We ran PET-OMat-S (machine-learned potential) on trigonal Cd$_4$Zn$_4$Te$_7$Se (P3m1, No. 156) and found that its shear modulus (VRH average) is 16.88 GPa, its E$_{Hill}$ is 44.22 GPa, its C11 is 61.17 GPa, its C12 is 30.17 GPa, its C13 is 22.52 GPa and its C33 is 75.99 GPa.

When orthorhombic InB$_7$N$_8$ (Cmm2, No. 35) (under an applied pressure of 4 GPa) is calculated with DFT-LDA (remark: doubtful), the hole conductivity effective mass (directional harmonic mean) is 0.697 mₑ.

Measurements on ZrO2 (monoclinic, P21/c) find a highest zone-centre phonon of 757 cm⁻¹ (highest Raman-active mode, Raman spectroscopy). We ran r2SCAN meta-GGA on orthorhombic ZrO$_2$ (Pbcn, No. 60) (remark: without LO-TO splitting) and found that its ω$_{max}$(Γ) is 769 cm-1.

When CdO (Fm-3m) (+1.6% uniaxial strain along [110], other dimensions held) is calculated with DFT (PBE), the lowest zone-centre optic mode frequency (negative when imaginary) is 211.2 cm-1.

We ran PBEsol+D3(BJ) on tetragonal ordered ZnSe$_{0.8}$Te$_{0.2}$ (I$\bar{4}$m2, No. 119) and found that its volume per atom is 22.7 Å3/atom.

When tetragonal Cr$_2$OSe (P$\bar{4}$m2, No. 115) (spins antiparallel between neighbouring (100) planes) is calculated with DFT (PBE), the net magnetic moment μ is 0.00 μB/atom.

We ran PET-OMat-S (machine-learned potential) on spinel CdAl$_2$Se$_4$ (lattice fixed to that of CdCr$_2$Se$_4$) and found that its v$_L$ (polycrystal) is 4.624 km s⁻¹, its speed of sound (shear waves, polycrystal) is 2.327 km s⁻¹ and its Θ$_D$ (elastic) is 273.5 K.

We ran PET-OMAD-S (machine-learned potential) on cubic Na$_3$AsSe$_3$ (P2$_1$3, No. 198) and found that its volume per atom is 24.6 Å3/atom.

We ran TPSS on cubic S (Pm$\bar{3}$m, No. 221) (uniaxial strain ∥ [111]: +1%) and found that its density of states N(E) averaged over approximately E$_F$ ± 0.2 eV is 0.474 states/eV per atom and its avg. Fermi velocity v$_F$ is 14.80 10⁵ m/s.

As measured, Pd (Fm-3m) has a shear modulus of 43 GPa (polycrystal, coarse-grained, fully dense), a Young's modulus of 123 GPa (polycrystal, conventional grain size), a C11 of 234.1 GPa and a C12 of 176.1 GPa (0 K, adiabatic). When Pd is calculated with DFT (PBEsol), the density of states N(E) averaged over approximately E$_F$ ± 0.2 eV is 2.127 states/eV per atom, the avg. Fermi velocity v$_F$ is 2.969 10⁵ m/s, the shear modulus (VRH average) is 53.73 GPa, the E$_{Hill}$ is 148.2 GPa, the C11 is 246.9 GPa and the C12 is 184.3 GPa.

We ran DFT (PBEsol) on orthorhombic PdAuSn$_8$ (C222, No. 21) (biaxially strained by +1.6% in the (010) plane) and found that its cell length a is 6.558 Å, its unit cell dimension b is 11.32 Å, its c is 6.591 Å, its ρ is 8.502 g cm⁻³, its mean NN distance is 2.806 Å and its min. Sn–1NN distance is 2.791 Å.

When tetragonal YSc$_2$GaN$_4$ (I4/mmm, No. 139) is calculated with MACE-MPA-0 (machine-learned potential), the shear modulus (VRH average) is 112.5 GPa, the E$_{Hill}$ is 278.1 GPa, the C11 is 307.5 GPa, the C12 is 88.65 GPa, the C13 is 112.0 GPa and the C33 is 351.4 GPa.

When double perovskite Cs$_2$NaScCl$_6$ (Fm$\bar{3}$m, No. 225) is calculated with DFT (PBE), the volume per atom is 30.3 Å3/atom.

We ran PET-OMat-S (machine-learned potential) on Sc2ZnPb (P4/mmm) and found that its lowest zone-centre optic mode frequency (negative when imaginary) is 79.38 cm-1.

We ran DFT (PBEsol) on a two-dimensional structure of In$_4$Ga$_2$Se$_5$S (-0.75% in-plane biaxial strain) and found that its computed E$_{gap}$ is 1.85 eV.

We ran GLLB-SC on InGaAl2P4 (P-42m) and found that its computed E$_{gap}$ is 2.43 eV.

When Zr0.5Ti0.5O2 (orthorhombic, Pbcn) at ambient pressure is measured, the density is 5.15 g/cm³ (theoretical density from unit cell). We ran DFT (PBE) on monoclinic ordered Zr$_{0.5}$Ti$_{0.5}$O$_2$ (P2$_1$/m, No. 11) (under an applied pressure of 2.5 GPa) and found that its cell length a is 5.311 Å, its unit cell dimension b is 3.408 Å, its c is 7.425 Å, its ρ is 5.157 g cm⁻³, its mean NN distance is 1.982 Å and its min. O–1NN distance is 1.944 Å.

We ran DFT (PBEsol) on monoclinic MnCrP$_8$ (C2, No. 5) and found that its density of states N(E) averaged over approximately E$_F$ ± 0.2 eV is 0.296 states/eV per atom, its spin polarization ratio near the Fermi energy is 50.46 % and its maximum local spin moment is 0.873 μB.

We ran HSE06 hybrid DFT on a sheet of GeBi2Se4 (remark: doubtful) and found that its CBM depth below vacuum is 5.65 eV.

When orthorhombic BaSnO$_2$ (Cmc2$_1$, No. 36) is calculated with DFT (PBE), the conduction-band effective mass is 0.50 mₑ.

In experiments on unstrained Cu2MnSn (Heusler, Fm-3m), the ordered moment is 4.1 μB (for Mn). When Cu2MnSn (Cmcm) (-2.25% biaxial strain in the (100) plane, other dimensions held) is calculated with r2SCAN meta-GGA, the density of states N(E) averaged over approximately E$_F$ ± 0.2 eV is 0.397 states/eV per atom, the spin polarization ratio near the Fermi energy is -29.92 %, the maximum local spin moment is 3.813 μB, the strain energy E$_s$ is 12.77 meV per atom and the average in-plane stress (σ$_{xx}$ + σ$_{yy}$)/2 (tensile > 0) is -6.188 GPa.

When Ga2Al3P3As2 (R3m) is calculated with GFN1-xTB (tight binding) (remark: without LO-TO splitting), the ω$_{max}$(Γ) is 399 cm-1.

In experiments on CuBiTe2 (phase not stated), the formation enthalpy is -61.3 kJ/mol (298 K, EMF). We ran DFT (PBEsol) on tetragonal CuBiTe$_2$ (P$\bar{4}$m2, No. 115) and found that its formation enthalpy is 0.01 eV/atom.

Experiment gives Nb2O5 (phase not stated) a formation enthalpy of -1901 kJ/mol (298 K). We ran DFT (PBE) on orthorhombic Nb$_2$O$_5$ (Pmmn, No. 59) (remark: doubtful: it includes the strain energy of another functional's geometry) and found that its formation enthalpy is -2.68 eV/atom.

We ran DFT (PBE) on CaTe3 (P4/mmm) and found that its avg. Fermi velocity v$_F$ is 15.50 10⁵ m/s.

When trigonal Al$_3$PAs$_2$ (P3m1, No. 156) is calculated with SCAN, the hole conductivity effective mass (directional harmonic mean) is 0.328 mₑ.

When CeNiAs (P63/mmc) is calculated with MS2 (remark: doubtful: it includes the strain energy of another functional's geometry), the formation enthalpy is -1.00 eV/atom.

We ran DFT (PBEsol) on tetragonal Ba$_2$AlTaO$_6$ (P4/mmm, No. 123) (biaxially strained by -1% in the (001) plane) and found that its cell length a is 3.962 Å, its c is 8.089 Å, its ρ is 7.568 g cm⁻³, its mean NN distance is 2.124 Å, its min. Al–1NN distance is 1.981 Å and its maximum first-shell Al–neighbour separation r$_{max}$ is 2.062 Å.

When rhombohedral SnPb$_3$Te$_4$ (R3m, No. 160) is calculated with PET-OMat-S (machine-learned potential), the formation enthalpy is -0.38 eV/atom.

When tetragonal ordered GaP$_{0.5}$As$_{0.5}$ (P$\bar{4}$m2, No. 115) (lattice fixed to that of In$_2$PAs) is calculated with PET-OMat-S (machine-learned potential) (remark: without LO-TO splitting), the ω$_{max}$(Γ) is 249 cm-1.

We ran DFT (PBEsol) on Si5GeSb8 (Pm) and found that its min. Sb–1NN distance is 2.598 Å and its maximum first-shell Sb–neighbour separation r$_{max}$ is 2.733 Å.

We ran DFT-LDA on trigonal BAlAsN (P3m1, No. 156) (remark: without LO-TO splitting) and found that its ω$_{max}$(Γ) is 876 cm-1.